DFT results

We ran r²SCAN+rVV10 on a surface Si atom (bonded to 3 O, and to F of the adsorbate; 1.7 Å below the adsorbate-free surface's top heavy atom) beside reacted NF3 (split into FNO (with O from the slab, with no bond to the surface) and 2 × F (on Si)) on dehydrated amorphous SiO2 with strained, exposed Si sites and 1.4 free OH/nm² (coverage = 0.69/nm2) (remark: one small patch, and a learned potential made the glass; the surface is metastable, as it has a lower form; other products may be lower) and found that its shortest Si–O bond is 1.63 Å, its longest Si–O bond is 1.64 Å and its length of the Si-F bond to the adsorbed species is 1.58 Å.